A Mn interstitial in Ge (at the measured lattice, charge +2, spin 5/2, about Td symmetry, nucleus: Ge with 4 Ge at 2.45 to 2.53 Å and 1 Mn at 2.88 Å, 2.88 Å from the atom with the most spin, mean of 6 alike) was studied in HSE (remark: the isotropic part lacks core polarization), where its isotropic component of the germanium-73 hyperfine tensor equals -2.37 MHz and its b(⁷³Ge) (hyperfine tensor with A∥ = a + 2b) equals -0.43 MHz.